{"formula": "Sn3InAu4", "sg": "P2/c", "xc": "DFT (r2SCAN)", "⟨q_Bader⟩(Au) [e]": -0.77, "⟨q_Bader⟩(In) [e]": 0.77, "⟨q_Bader⟩(Sn) [e]": 0.78}
{"formula": "LaFe4Si", "sg": "Cmmm", "xc": "DFT (r2SCAN)", "⟨q_Bader⟩(La) [e]": 1.36, "⟨q_Bader⟩(Fe) [e]": -0.15, "⟨q_Bader⟩(Si) [e]": -0.78}
{"formula": "ZnRh6Fe", "sg": "P4/mmm", "xc": "DFT (r2SCAN)", "⟨q_Bader⟩(Fe) [e]": 0.80, "⟨q_Bader⟩(Rh) [e]": -0.22, "⟨q_Bader⟩(Zn) [e]": 0.53}
{"formula": "In2LiNaI4", "sg": "P2/m", "xc": "r2SCAN+rVV10", "⟨q_Bader⟩(Na) [e]": 0.86, "⟨q_Bader⟩(Li) [e]": 0.92, "⟨q_Bader⟩(In) [e]": 0.63, "⟨q_Bader⟩(I) [e]": -0.76}
{"formula": "Ti2Te", "sg": "Pnnm", "xc": "DFT (r2SCAN)", "⟨q_Bader⟩(Ti) [e]": 0.77, "⟨q_Bader⟩(Te) [e]": -1.55}
{"formula": "C13H8Cl2O", "sg": "C2/c", "xc": "r2SCAN+rVV10", "⟨q_Bader⟩(C) [e]": 0.07, "⟨q_Bader⟩(H) [e]": 0.09, "⟨q_Bader⟩(O) [e]": -1.18, "⟨q_Bader⟩(Cl) [e]": -0.24}
{"formula": "Rh7La2P4", "sg": "Pmn2_1", "xc": "DFT (r2SCAN)", "⟨q_Bader⟩(La) [e]": 1.61, "⟨q_Bader⟩(Rh) [e]": -0.28, "⟨q_Bader⟩(P) [e]": -0.32}
{"formula": "MnSiF6 (manganese hexafluorosilicate)", "sg": "R-3", "xc": "r2SCAN+U", "⟨q_Bader⟩(Mn) [e]": 1.71, "⟨q_Bader⟩(Si) [e]": 3.42, "⟨q_Bader⟩(F) [e]": -0.86}
{"formula": "WO3 (tungstic oxide)", "sg": "P2_1/c", "xc": "DFT (r2SCAN)", "⟨q_Bader⟩(W) [e]": 3.19, "⟨q_Bader⟩(O) [e]": -1.06}
{"formula": "ErCu(TeO3)2Br", "sg": "P21/c", "xc": "r2SCAN+U", "⟨q_Bader⟩(Er) [e]": 2.30, "⟨q_Bader⟩(Cu) [e]": 1.22, "⟨q_Bader⟩(Te) [e]": 2.34, "⟨q_Bader⟩(Br) [e]": -0.69, "⟨q_Bader⟩(O) [e]": -1.25}
{"formula": "AlMnSr2Se5", "sg": "Cmc2_1", "xc": "r2SCAN+rVV10", "⟨q_Bader⟩(Sr) [e]": 1.51, "⟨q_Bader⟩(Mn) [e]": 1.21, "⟨q_Bader⟩(Al) [e]": 2.23, "⟨q_Bader⟩(Se) [e]": -1.29}
{"formula": "SnPd6Te2", "sg": "I4mm", "xc": "DFT (r2SCAN)", "⟨q_Bader⟩(Pd) [e]": -0.20, "⟨q_Bader⟩(Sn) [e]": 0.87, "⟨q_Bader⟩(Te) [e]": 0.18}